At the PBEsol level, the (110) surface of RhCo4Al5 (P4/mmm) (8.1 Å film) shows an E_surf of 2.34 J/m².

According to LDA, the (001) surface of Au3CuIn (P21/c) (8.3 Å film) (remark: doubtful: it includes the strain energy of another functional's geometry) has an E_surf of 1.49 J/m².

At the BLYP level, the (100) facet of trititanium aluminide (Pmmn) (9.2-Å-thick slab) (remark: doubtful: it includes the strain energy of another functional's geometry) shows an E_surf of 1.51 J/m².

According to SG4, the (100) facet of Nb2 Ta2 Ti1 (C2/m) (6.7-Å-thick slab) (remark: doubtful: it includes the strain energy of another functional's geometry) has an E_surf of 2.99 J/m².

According to r2SCAN, the (010) facet of F8 Ni2 Sr1 Zn1 (Cmmm) (10.5-Å-thick slab) has an E_surf of 0.44 J/m².

According to r2SCAN+SOC, the (010) facet of Au2 Ba1 Ge1 Te4 (I222) (15.9-Å-thick slab) (remark: doubtful: it includes the strain energy of another functional's geometry) has an E_surf of 0.16 J/m².

According to r2SCAN, the (101̄0) facet of Ge3 Ir2 Ti3 (P6̄2m) (12.2-Å-thick slab) has an E_surf of 2.11 J/m².

According to LDA, the (100) facet of Ga1 Pd2 Sr2 (Immm) (4.3-Å-thick slab) has an E_surf of 0.96 J/m².

At the r2SCAN level, the (110) facet of Pd4 Pt5 Ru1 (P4/mmm) (7.7-Å-thick slab) shows an E_surf of 2.07 J/m².

At the vdW-DF3-opt2 level, the (112̄0) facet of Ag1 Zn6 Zr2 (P6/mmm) (7.6-Å-thick slab) (remark: doubtful: it includes the strain energy of another functional's geometry) shows an E_surf of 1.55 J/m².

According to PBEsol, the (001) facet of Br3 Rb2 Tl1 (Immm) (14.3-Å-thick slab) has an E_surf of 0.20 J/m².

According to LDA, the (001) surface of In4Bi (C2/m) (16.5 Å film) (remark: doubtful: it includes the strain energy of another functional's geometry) has an E_surf of 0.52 J/m².